single Si_Al defect 2.9 Å beneath the Al-terminated NiAl(100) surface by BEEF-vdW on rescaled rev-vdW-DF2 geometries (remark: the same calculation in rev-vdW-DF2 missed its lab check on pure metals; the clean slab may be magnetic) → Si-for-Al substitution energy vs. solid silicon and aluminum 0.54 eV
single Ge_Si defect 4.5 Å beneath the Si-terminated IrSi(011) surface, lattice constants ordered b < a < c by rev-vdW-DF2 (remark: this method missed its lab check on pure metals) → Ge-for-Si substitution energy vs. solid germanium and silicon 0.80 eV
Si-terminated NbSi₂(10-12) slab with one Ru atom substituted for Si in its uppermost atomic plane, optimized geometry has Ru off its nominal site by r2SCAN+rVV10 on rescaled rev-vdW-DF2 geometries (remark: the same calculation in rev-vdW-DF2 missed its lab check on pure metals) → Ru-for-Si substitution energy vs. solid ruthenium and silicon 2.00 eV, solute segregation energy (zero at the corresponding site 4.1 Å deep, negative where this site is more stable) 0.04 eV
substitutional S at the Mo site 4.1 Å below the Si-terminated Mo₃Si(110) surface by BEEF-vdW on rescaled rev-vdW-DF2 geometries (remark: the same calculation in rev-vdW-DF2 missed its lab check on pure metals) → reaction energy for substituting S for Mo, consuming H₂S(g) and releasing H₂(g) and Mo(s) 1.89 eV
single S_Si defect 6.1 Å beneath the Si-terminated CoSi₂(111) surface by BEEF-vdW on rescaled rev-vdW-DF2 geometries (remark: the same calculation in rev-vdW-DF2 missed its lab check on pure metals; the thin clean slab is slightly more stable with its upper planes slid) → reaction energy for substituting S for Si, consuming H₂S(g) and releasing H₂(g) and Si(s) 1.08 eV
B in place of one Rh atom 2.2 Å below the Rh(111) surface, B relaxes off the site by r2SCAN+rVV10 on rescaled rev-vdW-DF2 geometries (remark: the same calculation in rev-vdW-DF2 missed its lab check on pure metals; the slab may have a lower magnetic state) → energy change on replacing one rhodium atom with boron drawn from gaseous BH₃ less 3/2 H₂, the removed atom going to solid rhodium -0.37 eV, solute segregation energy (zero at the corresponding site 4.3 Å deep, negative where this site is more stable) -0.63 eV
substitutional B at the Ru site 0.2 Å below the Ru/Si-terminated (110) surface of CsCl-type RuSi, optimized geometry has B off its nominal site by r2SCAN+rVV10 on rescaled rev-vdW-DF2 geometries (remark: the same calculation in rev-vdW-DF2 missed its lab check on pure metals) → energy change on replacing one ruthenium atom with boron drawn from gaseous BH₃ less 3/2 H₂, the removed atom going to solid ruthenium 1.49 eV, solute segregation energy (zero at the corresponding site 4.2 Å deep, negative where this site is more stable) -1.77 eV
one N atom filling a single Ni vacancy 0.3 Å beneath the Ni/Si-terminated (111) facet of NiSi, lattice parameters b < a < c, N moves off the lattice site on relaxation by rev-vdW-DF2 (remark: this method missed its lab check on pure metals) → N_Ni defect formation energy with chemical potentials from gas-phase NH₃ minus 3/2 H₂ for N and the ferromagnetic elemental solid for Ni 1.08 eV, solute segregation energy (zero at the corresponding site 4.0 Å deep, negative where this site is more stable) -1.21 eV
single Ni_Si defect 4.2 Å beneath the Si-terminated TaSi₂(10-12) surface by BEEF-vdW on rescaled rev-vdW-DF2 geometries (remark: the same calculation in rev-vdW-DF2 missed its lab check on pure metals) → energy change on replacing one Si with Ni (solid Si and ferromagnetic solid Ni reservoirs) 1.02 eV
carbon replacing one host atom in the outermost plane of the iridium (100) surface, optimized geometry has C off its nominal site by rev-vdW-DF2 (remark: this method missed its lab check on pure metals; the real surface reconstructs, unlike this one) → substitution energy of C for Ir (C referenced to gas-phase CH₄ minus 2 H₂, Ir to solid Ir) 1.74 eV, solute segregation energy (zero at the corresponding site 3.8 Å deep, negative where this site is more stable) -2.68 eV
substitutional O (Si site, 2.6 Å deep) in Si-terminated RhSi(011) (MnP prototype), lattice parameters b < a < c, O moves off the lattice site on relaxation by RPBE on rescaled rev-vdW-DF2 geometries (remark: the same calculation in rev-vdW-DF2 missed its lab check on pure metals) → reaction energy for substituting O for Si, consuming H₂O(g) and releasing H₂(g) and Si(s) 4.38 eV, solute segregation energy (zero at the corresponding site 4.2 Å deep, negative where this site is more stable) 0.28 eV
Sn in place of one Rh atom 0.2 Å below the Al/Rh-terminated RhAl(110) surface, Sn relaxes off the site by RPBE on rescaled rev-vdW-DF2 geometries (remark: the same calculation in rev-vdW-DF2 missed its lab check on pure metals) → substitution energy referenced to solid α-Sn and solid Rh 1.28 eV, solute segregation energy (zero at the corresponding site 4.3 Å deep, negative where this site is more stable) -3.14 eV
Al/Co-terminated CoAl(110) with one Co atom 2.1 Å below the surface replaced by In by rev-vdW-DF2 (remark: this method missed its lab check on pure metals; metastable, as a structure with a displaced host atom lies over 1 eV lower) → In_Co defect formation energy with chemical potentials from gas-phase InH₃ minus 3/2 H₂ for In and the ferromagnetic elemental solid for Co 0.40 eV, solute segregation energy (zero at the corresponding site 4.1 Å deep, negative where this site is more stable) -1.10 eV
C in place of one Al atom 4.9 Å below the Al/Sc-terminated Al3Sc(111) surface, C relaxes off the site by rev-vdW-DF2 (remark: this method missed its lab check on pure metals) → substitution energy of C for Al (C referenced to gas-phase CH₄ minus 2 H₂, Al to solid Al) 3.22 eV
Na on Ta's site in amorphous Ta2N, mean over sites by RPBE on r2SCAN geometries (remark: not checked against measurements; a learned potential made the glass) → substitutional formation energy referenced to bulk Na and bulk Ta 1.94 eV
Ta in place of one Al atom 2.3 Å below the Al-terminated θ-CuAl2(001) surface by BEEF-vdW on rescaled rev-vdW-DF2 geometries (remark: the same calculation in rev-vdW-DF2 missed its lab check on pure metals) → Ta-for-Al substitution energy vs. solid tantalum and aluminum 0.63 eV, solute segregation energy (zero at the corresponding site 4.7 Å deep, negative where this site is more stable) 0.22 eV
substitutional Ni at a lattice site 1.9 Å below the ferromagnetic Co(0001) surface by rev-vdW-DF2 (remark: this method missed its lab check on pure metals) → substitution energy (Ni taken from ferromagnetic solid Ni, Co returned to ferromagnetic solid Co) 0.00 eV, solute segregation energy (zero at the corresponding site 4.0 Å deep, negative where this site is more stable) 0.05 eV
F in place of one Mo atom 0.7 Å below the Mo(111) surface, F relaxes off the site by RPBE on rescaled rev-vdW-DF2 geometries (remark: the same calculation in rev-vdW-DF2 missed its lab check on pure metals) → formation energy of substitutional F on the Mo site relative to HF(g) − 1/2 H₂(g) and Mo(s) 0.18 eV, solute segregation energy (zero at the corresponding site 5.2 Å deep, negative where this site is more stable) -3.96 eV
substitutional Br impurity at a lattice site 2.3 Å beneath the (10-11) surface of Ru by r2SCAN+rVV10 on rescaled rev-vdW-DF2 geometries (remark: the same calculation in rev-vdW-DF2 missed its lab check on pure metals; metastable, as the impurity lies over 1 eV lower away from the site) → formation energy of substitutional Br on the Ru site relative to HBr(g) − 1/2 H₂(g) and Ru(s) 4.75 eV, solute segregation energy (zero at the corresponding site 4.4 Å deep, negative where this site is more stable) 0.21 eV
Hf in place of one Cu atom 5.4 Å below the Cu(100) surface by RPBE on rescaled rev-vdW-DF2 geometries (remark: the same calculation in rev-vdW-DF2 missed its lab check on pure metals) → Hf-for-Cu substitution energy vs. solid hafnium and copper 0.15 eV
one Ni atom filling a single Co vacancy 0.9 Å beneath the Co/Si-terminated (100) facet of CoSi by r2SCAN+rVV10 on rescaled rev-vdW-DF2 geometries (remark: the same calculation in rev-vdW-DF2 missed its lab check on pure metals; the slab may have a lower magnetic state; the clean slab may be magnetic) → substitution energy (Ni taken from ferromagnetic solid Ni, Co returned to ferromagnetic solid Co) -0.17 eV
single Ga-for-Ti substitution 1.3 Å under the Al-terminated (110) face of γ-phase TiAl, Miller indices refer to the four-atom cell by rev-vdW-DF2 (remark: this method missed its lab check on pure metals) → energy change on replacing one titanium atom with gallium drawn from gaseous GaH₃ less 3/2 H₂, the removed atom going to solid titanium -1.65 eV, solute segregation energy (zero at the corresponding site 4.2 Å deep, negative where this site is more stable) -0.21 eV
Ta in place of one W atom 4.6 Å below the W(100) surface by RPBE on rescaled rev-vdW-DF2 geometries (remark: the same calculation in rev-vdW-DF2 missed its lab check on pure metals) → Ta-for-W substitution energy vs. solid tantalum and tungsten -0.26 eV
Mg in place of one Ni atom 4.4 Å below the Ni-terminated δ-Ni2Si(100) surface, axes b < a < c by RPBE on rescaled rev-vdW-DF2 geometries (remark: the same calculation in rev-vdW-DF2 missed its lab check on pure metals; the clean slab may be magnetic) → formation energy of substitutional Mg on the Ni site, referenced to solid Mg and ferromagnetic solid Ni 0.95 eV
P in place of one Ir atom 2.3 Å below the Al/Ir-terminated IrAl(110) surface, P relaxes off the site by BEEF-vdW on rescaled rev-vdW-DF2 geometries (remark: the same calculation in rev-vdW-DF2 missed its lab check on pure metals) → energy change on replacing one iridium atom with phosphorus drawn from gaseous PH₃ less 3/2 H₂, the removed atom going to solid iridium 2.25 eV, solute segregation energy (zero at the corresponding site 4.4 Å deep, negative where this site is more stable) -0.88 eV
tantalum incorporated at one Si lattice site 3.1 Å beneath the Si-terminated (111) surface of TiSi₂ (C54), indexed with a < b < c by rev-vdW-DF2 (remark: this method missed its lab check on pure metals; the clean surface is partly reconstructed) → Ta-for-Si substitution energy vs. solid tantalum and silicon 0.99 eV, solute segregation energy (zero at the corresponding site 4.4 Å deep, negative where this site is more stable) -0.54 eV
Si-terminated PtSi(011) slab with one F atom substituted for Si in its uppermost atomic plane, lattice parameters b < a < c, F moves off the lattice site on relaxation by rev-vdW-DF2 (remark: this method missed its lab check on pure metals; metastable, as the impurity lies over 1 eV lower away from the site) → formation energy of substitutional F on the Si site relative to HF(g) − 1/2 H₂(g) and Si(s) 0.95 eV, solute segregation energy (zero at the corresponding site 5.1 Å deep, negative where this site is more stable) -1.46 eV
substitutional Br impurity at a lattice site 4.7 Å beneath the (111) surface of Al by BEEF-vdW on rescaled rev-vdW-DF2 geometries (remark: the same calculation in rev-vdW-DF2 missed its lab check on pure metals) → formation energy of substitutional Br on the Al site relative to HBr(g) − 1/2 H₂(g) and Al(s) 2.27 eV
substitutional Hf on one Si site 0.5 Å below the Si-terminated (112) surface of tetragonal MoSi₂ by rev-vdW-DF2 (remark: this method missed its lab check on pure metals) → Hf-for-Si substitution energy vs. solid hafnium and silicon 0.13 eV, solute segregation energy (zero at the corresponding site 4.4 Å deep, negative where this site is more stable) -0.94 eV
substitutional N at the Zr site 1.1 Å below the Si-terminated ZrSi₂(021) surface, axes c < a < b, N relaxes off the site by r2SCAN+rVV10 on rescaled rev-vdW-DF2 geometries (remark: the same calculation in rev-vdW-DF2 missed its lab check on pure metals; metastable, as a structure with a displaced host atom lies lower) → energy change on replacing one zirconium atom with nitrogen drawn from gaseous NH₃ less 3/2 H₂, the removed atom going to solid zirconium 3.70 eV, solute segregation energy (zero at the corresponding site 4.6 Å deep, negative where this site is more stable) -1.05 eV
Si/Ti-terminated Ti₅Si₃(0001) with one Ti atom 1.1 Å below the surface replaced by C, optimized geometry has C off its nominal site by r2SCAN+rVV10 on rescaled rev-vdW-DF2 geometries (remark: the same calculation in rev-vdW-DF2 missed its lab check on pure metals; the slab may have a lower magnetic state) → substitution energy of C for Ti (C referenced to gas-phase CH₄ minus 2 H₂, Ti to solid Ti) 5.60 eV, solute segregation energy (zero at the corresponding site 3.8 Å deep, negative where this site is more stable) 0.10 eV
one O atom filling a single Al vacancy 2.1 Å beneath the Al/Ru-terminated (110) facet of RuAl, optimized geometry has O off its nominal site by RPBE on rescaled rev-vdW-DF2 geometries (remark: the same calculation in rev-vdW-DF2 missed its lab check on pure metals) → reaction energy for substituting O for Al, consuming H₂O(g) and releasing H₂(g) and Al(s) 4.88 eV, solute segregation energy (zero at the corresponding site 4.2 Å deep, negative where this site is more stable) -0.09 eV